Calculations on K3CoRh2Se6 (C2/m, monoclinic) with r2SCAN yield an avg. Bader charge (K) of 0.77 e, an avg. Bader charge (Co) of 0.66 e, an avg. Bader charge (Rh) of 0.36 e and an avg. Bader charge (Se) of -0.62 e.